ordered ScIn0.5Al0.5O3 [#146] / GW (G₀W₀@PBEsol) / computed smallest direct gap: 5.559 eV
AlGa2ScO6 [#146] / HSE06 / computed smallest direct gap: 5.580 eV
Hg5SeTe4 [I4/mmm] / PBEsol / computed band gap: 0.00 eV
Nb2CN [Imma] / r2SCAN (remark: doubtful) / energy relative to the R-3m order: 21.93 meV/atom
WTaTiN3 [#6] / PBEsol / energy of formation: -1.27 eV/atom
Y2AlN3 [Immm] / LDA / volume: 12.2 Å³/atom
SnHfSi2O8 [#6] / PBEsol / density: 6.650 g/cm³ / mean distance to the nearest neighbour: 1.862 Å / lattice constant a: 4.447 Å / lattice constant b: 2.966 Å / lattice constant c: 9.113 Å / β of the conventional cell: 90.00 °
CuNaTe [#129] / PBE / energy of formation: -0.48 eV/atom